Simulation summary

- zircon-type VYO$_4$, -3% (001) biaxial strain: TM strain energy per atom 21.69 meV/atom, average in-plane stress (tensile positive) -8.700 GPa
- monoclinic TeO$_2$ (space group C2), +3% (100) biaxial strain, out-of-plane dimension fixed: GGA-PBEsol (remark: doubtful: it relaxed to a cell whose proportions differ from the given one's by over 8%) strain energy per atom 7.094 meV/atom, average in-plane stress (tensile positive) 2.302 GPa
- Si3Ge2Sn (space group I-4m2), -1.2% uniaxial strain along [001]: PET-MAD-S 1.6 (machine-learned potential) strain energy per atom 0.802 meV/atom, uniaxial normal stress (compression negative) -0.940 GPa
- rhombohedral Al$_3$Ga$_2$P$_3$As$_2$ (space group R3m), -1% (0001) biaxial strain: r²SCAN strain energy per atom 2.598 meV/atom, average in-plane stress (tensile positive) -1.977 GPa
- rhombohedral AlScBi$_2$O$_6$ (space group R3), +1.5% (0001) biaxial strain, out-of-plane dimension fixed: r²SCAN strain energy per atom 5.673 meV/atom, average in-plane stress (tensile positive) 4.661 GPa
- 1T-SnSe$_2$ (space group P-3m1), [1-100] axis strained uniaxially by +0.75%: r2SCAN+D3(BJ) strain energy per atom 0.456 meV/atom, uniaxial normal stress (compression negative) 0.739 GPa
- trigonal GeBi$_4$Te$_7$ (space group P-3m1), [11-20] axis strained uniaxially by -1.6%: GFN1-xTB (tight binding) strain energy per atom 0.846 meV/atom, uniaxial normal stress (compression negative) -0.608 GPa
- rhombohedral Zn$_3$Mg$_2$S$_5$ (space group R3m), [1-100]–[11-20] shear strain: +1.12%: BEEF-vdW strain energy per atom 0.173 meV/atom, shear stress 0.293 GPa
- hexagonal Ca$_4$N$_2$ClI (space group P-6m2), [11-20] axis strained uniaxially by -1%: r²SCAN strain energy per atom 0.761 meV/atom, uniaxial normal stress (compression negative) -1.179 GPa
- monoclinic Pt$_2$P$_3$N (space group P2$_1$), [010] axis strained uniaxially by -1.5%: MACE-MPA-0 (machine-learned potential) strain energy per atom 1.969 meV/atom, uniaxial normal stress (compression negative) -2.940 GPa
- HfO2 (space group P42/nmc), -1.2% biaxial strain in the (100) plane: r²SCAN strain energy per atom 3.129 meV/atom, average in-plane stress (tensile positive) -3.869 GPa
- tetragonal Mg$_5$S$_4$Te (space group I-4m2), +2% (001) biaxial strain: r2SCAN+D3(BJ)-ATM strain energy per atom 2.490 meV/atom, average in-plane stress (tensile positive) 0.793 GPa